Computed values

1. RbDy2CuS4 [Cmcm]: r2SCAN meta-GGA electron m* (∥ a) 0.31 m₀, electron effective mass along b 0.99 m₀, electron effective mass along [001] 2.2 m₀
2. AcIBrF [R3m]: r²SCAN+rVV10 ab-plane effective electron mass 0.57 m₀, electron effective mass along [001] 1.6 m₀